Computed values

[PW91] CoN (space group F-43m), (110) surface, 4.5 Å film: WF = 5.13 eV
[DFT-LDA] ordered W₀.₆Mo₀.₄ (space group C2/m), (100) facet, film thickness 19.2 Å: WF = 4.60 eV
[DFT (PBEsol)] ScYN₂ (space group P4/mmm), (110) facet, film thickness 11.7 Å: WF = 3.26 eV
[DFT (PBEsol)] FeNiB₂ (space group Pmn2₁), (010) facet, film thickness 15.3 Å (remark: doubtful): WF = 4.52 eV
[DFT (PBE)] L10 NiPd (space group P4/mmm), (110) surface, 9.4 Å film: WF = 4.96 eV
[r2SCAN meta-GGA] TiCrC₂ (space group R-3m), (11-20) facet, film thickness 7.3 Å: WF = 4.37 eV
[DFT (PBEsol)] NbP (space group I41md), (110) surface, 5.9 Å film: WF = 3.89 eV
[DFT-LDA] TaMo4 (space group Fmmm), (010) surface, 6.7 Å film: WF = 4.99 eV